Computed values

LDA+SOC run on PoO2 [Fm-3m] finished: lowest zone-center optical phonon frequency (negative if imaginary) = 133.3 cm^-1
HSE06 run on monoclinic Ba2CN2BrCl [Cm, No. 8] (remark: doubtful) finished: harmonic mean of the directional hole effective masses = 6.955 m_0